Compound	Case	Theory	Remark	Result
B1 MgO	(N<sub>O</sub> + Na<sub>Mg</sub>) complex, charge +1, spin 1/2, about Cs symmetry, nucleus: N with 1 O at 1.46 Å, 4 Mg at 1.96 to 2.38 Å and 1 Na at 2.70 Å, part of the defect and with the most spin	r2SCAN on HSE06 geometries	this charge is never the stable one; in a test radical the isotropic part was over 25% off the all-electron value	isotropic ¹⁴N hyperfine coupling a 45.9 MHz; axial ¹⁴N hyperfine coupling b (A∥ = a + 2b) 38.5 MHz
amorphous hydrogenated silicon with 10 at.% hydrogen content (simulated as H<sub>12</sub>Si<sub>108</sub>)	reaction Si-H + H2S → Si-SH + H2 of one molecule with one Si-H bond, at one 1.49 Å bond picked for a low transition state, with the attacked Si bonded to 1 H and 3 Si, and the leaving H to 1 Si, at the transition state	r2SCAN+rVV10	a learned potential made the glass; other bonds change too	Bader charge of the attacked Si 0.08 e; Bader charge of the leaving H -0.10 e; Bader charge of the molecule's S -0.54 e; Bader charge of the transferred H 0.06 e
zinc-blende Si<sub>0.5</sub>Ge<sub>0.5</sub>	(H<sub>i</sub> + O<sub>i</sub>) complex, an ordered alloy, net spin 0 μB at charge +1 and 1 μB at charge 0, in a metastable form at charge +1	DD-r2SCAN	one charge is never the lowest (negative U)	mass-weighted displacement ΔQ between the charge states (+1/0) 7.25 amu^½ Å; largest displacement of an atom between the charge states (+1/0) 1.08 Å
threefold-coordinated Ge atom bonded to two Ge and one O, close to the Al<sub>2</sub>O<sub>3</sub>/Ge(001) interface	0.9 Å into the Ge from interface 1, the upper (001) face of Ge against Al2O3, total charge +1, reaction: Ge-H → bare Ge + H in a nearby bond	DFT-r2SCAN	one path at one site in one model; the bonds that change differ from those named; an end point may not be fully relaxed; only H's modes are counted; not checked against measurements	zero-point correction to the forward barrier (with hydrogen) -0.063 eV; zero-point correction to the forward barrier (with deuterium) -0.045 eV; zero-point correction to the reverse barrier (with hydrogen) -0.052 eV; zero-point correction to the reverse barrier (with deuterium) -0.037 eV; zero-point correction to the reaction energy (with hydrogen) -0.011 eV; zero-point correction to the reaction energy (with deuterium) -0.008 eV